amorphous Al2O3 with 7.2 OH per nm², C atom (bonded to 3 H and C; one of 12 alike) of intact adsorbed Hf(OtBu)4, coverage 0.45 per nm² by r2SCAN ΔSCF on r2SCAN+rVV10 geometries (remark: not checked against measurements; one small patch, and a learned potential made the glass; the surface is metastable, as it has a lower form; partly dissociated, with a bond stretched by over 18%; a bond of the surface opens) → core-level C 1s binding-energy shift (relative to C bonded to 3 H and C in gaseous Hf(OtBu)4) -0.52 eV, initial-state part of the C 1s shift (relative to C bonded to 3 H and C in gaseous Hf(OtBu)4) 0.28 eV, final-state (screening) part of the C 1s shift (relative to C bonded to 3 H and C in gaseous Hf(OtBu)4) -0.80 eV
the reaction Mo(CH3NCH2)(N(CH3)2)3* → Mo(N(CH3)2)3* + CH3NCH2* on Mo/Si-terminated tetragonal MoSi2(110) by rev-vdW-DF2 → stretched Mo-N bond length in the TS geometry (bond breaking) 3.06 angstrom, magnitude of the TS imaginary frequency with the slab atoms held fixed 37 1/cm, net adsorbate charge at the transition state from Bader analysis -1.03 e, zero-point energy contribution to the forward activation barrier -0.06 eV
rearranged form of amorphous HfO2 with F, then modified (added HF: 5.0 per nm²), recoil ejection of H from the surface, kick along the outward normal to the H atom, which has 1 H-F bond to the surface and lies 2.36 Å below the highest atom, 1.19 nm² cell at 0 K, one trajectory after a recoil of 6.498 eV by r2SCAN molecular dynamics (remark: a learned potential made the glass) → attractive force drawing H back to the surface after 1.56 fs 3.33 eV/Å, attractive force drawing H back to the surface after 3.36 fs 4.76 eV/Å, attractive force drawing H back to the surface after 5.95 fs 2.91 eV/Å, attractive force drawing H back to the surface after 10.57 fs 0.62 eV/Å, attractive force drawing H back to the surface after 17.32 fs 0.17 eV/Å, attractive force drawing H back to the surface after 26.3 fs 0.05 eV/Å
rhombohedral ZnInGaO4 (indium gallium zinc oxide) [R3m, #160], vacant O lattice site, ordered model, (1 Ga + 3 Zn)-coordinated O site, neutral, 1e20 defects/cm³ by r2SCAN + T-matrix and Boltzmann transport (remark: this method missed its lab check; the real, disordered material conducts heat much less well; a lower structure may have been missed; this charge state may not be the stable one) → ⟨τ_ph-def⁻¹⟩ at 0.5 THz 0.031 ns⁻¹, ⟨τ_ph-def⁻¹⟩ at 1 THz 0.59 ns⁻¹, ⟨τ_ph-def⁻¹⟩ at 1.5 THz 4.4 ns⁻¹, ⟨τ_ph-def⁻¹⟩ at 2 THz 48 ns⁻¹
CH3CH2OH(ads) on Rh(111) precovered with cyclopentadienyl (Cp) groups at 1.9 per nm², 1.57 nm² cell by rev-vdW-DF2 → net adsorbate charge (Bader partitioning of the electron density) -0.01 e, adsorption-induced work function change -0.22 eV, harmonic ν_max of the adsorbate 3373 1/cm
layered hexagonal (held flat) AlN with Mg on 16.7% of the cation sites and Si on 16.7% of the cation sites, clamped to the wurtzite phase's (0001) plane at -3% biaxial strain, one quasi-random Al32Mg8Si8N48 cell by r2SCAN+rVV10 → ECN of N 3.3, d_mean(N), bond length 1.769 angstrom
Cl-modified Si(100) (10.2 Cl atoms/nm² added to the clean p(2×2) buckled-dimer surface), recoil ejection of Cl from the surface, kick along the outward normal to the Cl atom, which has 1 Cl-Si bond to the surface and is outermost, 1.18 nm² cell at 0 K, one trajectory after a recoil of 3.683 eV, the departing fragment being the kicked atoms with any ligands that hung on them, less any that have broken away by r2SCAN molecular dynamics → spin moment integrated in the departing fragment's atomic spheres at 13.4 fs 0.00 μ_B, spin moment integrated in the departing fragment's atomic spheres at 25.2 fs 0.00 μ_B, spin moment integrated in the departing fragment's atomic spheres at 46.36 fs 0.00 μ_B, spin moment integrated in the departing fragment's atomic spheres at 81.38 fs 0.05 μ_B, spin moment integrated in the departing fragment's atomic spheres at 152.93 fs 0.05 μ_B, spin moment integrated in the departing fragment's atomic spheres at 220.49 fs 0.09 μ_B
tetragonal AlTiN2 [I41/amd, #141], B interstitial migration, on the way B takes a site of N and pushes that atom out, in the fastest direction, within the (001) plane by RPBE + harmonic transition-state theory on rescaled r2SCAN geometries and vibrations (remark: not checked against measurements; most of the impurity would be trapped at vacancies, so a measured diffusivity would be lower) → log₁₀ D (D in m²/s) at 100 °C -18.0, log₁₀ D (D in m²/s) at 400 °C -13.0, log₁₀ D (D in m²/s) at 800 °C -10.4, activation energy for diffusion from the Arrhenius slope at 400 °C 0.85 eV, log₁₀ of the diffusivity prefactor in m²/s at 400 °C -6.6
ZnO (zinc(II) oxide), Mg_i, charge +2 by r²SCAN → d(Mg–O) to the closest O atom 1.95 angstrom, Mg–O distance (2nd to 3rd nearest O atoms) 2.08 angstrom, distance from Mg to each of its 4th through 5th closest O neighbors 2.18 angstrom, 6th shortest Mg–O interatomic distance 2.45 angstrom, separation between the magnesium atom and each of its 2 nearest zinc atoms 2.49 angstrom, interatomic distance r(Mg–Zn) to the 3rd closest Zn atom 2.53 angstrom
aqueous [Co(C6H6O7)(H2O)3]⁺, octahedral, singlet, ligand bound by 1 alcohol OH and 2 carboxyl O, protonated at carboxyl O and coordinated alcohol O; ligand, in any protonation state: citrate by B3LYP-D4/C-PCM with 12 explicit outer waters (remark: a species may have a lower form) → d_av(Co–O_carboxyl) 1.889 angstrom, mean Co–OH(alcohol) bond length 1.901 angstrom, ⟨r(Co–OH2)⟩ 1.923 angstrom, n_HB donated to outer-shell waters 8, count of accepted hydrogen bonds from outer-sphere water 3
elementary step SiH3CH3* → SiH2CH3* + H* on NiSi2(111) (Si termination) with CO pre-adsorbed at 7.8 per nm², 1.15 nm² cell by optB88-vdW//rev-vdW-DF2 (remark: the same calculation in rev-vdW-DF2 missed its lab check on clean surfaces' barriers; an adsorbed state may be short-lived; the layer has a lower arrangement that the search missed; the surface itself rearranges; the layer is metastable) → intrinsic activation energy of the surface step, from the adsorbed reactant 0.55 eV
bare β-Si3N4(0001), C atom (bonded to H and 2 C; one of 4 alike) of intact adsorbed ZrCp(NMe2)3, coverage 0.67 per nm² by r2SCAN ΔSCF on r2SCAN+rVV10 geometries (remark: not checked against measurements; the surface is metastable, as it has a lower form; partly dissociated, with a bond stretched by over 18%) → core-level C 1s binding-energy shift relative to C bonded to H, 2 C and Zr in gaseous ZrCp(NMe2)3 -0.80 eV, initial-state part of the C 1s shift (relative to C bonded to H, 2 C and Zr in gaseous ZrCp(NMe2)3) 0.06 eV, final-state (screening) part of the C 1s shift (relative to C bonded to H, 2 C and Zr in gaseous ZrCp(NMe2)3) -0.86 eV
hydroxylated α-cristobalite SiO2(101) (single silanols, 4.9 OH/nm²), reaction O-BBr2* + H2O → O-BBr(OH)* + HBr (co-reactant's ligand exchange; following O-H* + BBr3 → O-BBr2* + HBr; the grafted B is bonded to one O of the surface), 1.63 nm² cell by transition-state theory on rev-vdW-DF2//r2SCAN+rVV10 (remark: r2SCAN+rVV10 missed its lab check on barriers; the products lie above the transition state) → base-10 logarithm of the forward reaction rate constant (s⁻¹) from the adsorbed complex at 100 °C 8.6, base-10 logarithm of the forward reaction rate constant (s⁻¹) from the adsorbed complex at 200 °C 9.4, base-10 logarithm of the forward reaction rate constant (s⁻¹) from the adsorbed complex at 300 °C 10.0, base-10 logarithm of the forward reaction rate constant (s⁻¹) from the adsorbed complex at 400 °C 10.4
a-HfF4, ligand transfer F* + SiBr4 → Br* + SiFBr3, which hands Br to a top Hf atom (originally bonded to 6 F), 1.39 nm² cell by r2SCAN+rVV10 (remark: this method missed its lab check on barriers; one site of one small amorphous model) → barrier height measured from the adsorbed state 0.79 eV, saddle-point energy relative to the separated reactants 0.11 eV, barrier for the reverse step, starting from the adsorbed products 0.95 eV, overall energy barrier, desorption included (largest energy rise from any state to any later state) 0.79 eV
amorphous SiO_x (x = 1.75) in a supercell of composition Si40O70, one NH3 molecule, at one cell's lowest site, centred 2.44 Å from the nearest atom of the undisturbed glass, closest contact N to Si 2.13 Å, at rest by r2SCAN+rVV10 (remark: the glass is a bond-switching model) → 7th highest harmonic normal-mode frequency of the gas species with the glass network fixed 720 1/cm, 8th highest harmonic normal-mode frequency of the gas species with the glass network fixed 670 1/cm, 9th highest harmonic normal-mode frequency of the gas species with the glass network fixed 290 1/cm, 10th highest harmonic normal-mode frequency of the gas species with the glass network fixed 240 1/cm, 11th highest harmonic normal-mode frequency of the gas species with the glass network fixed 220 1/cm, 12th highest harmonic normal-mode frequency of the gas species with the glass network fixed 160 1/cm
loss of one Cl atom from adsorbed HfH(NH)Cl to the Hf/N-terminated HfN(100) surface, leaving HfH(NH)* and Cl* by rev-vdW-DF2 (remark: this method puts whole depositions too far uphill) → ΔE of reaction with adsorbates at infinite separation 0.56 eV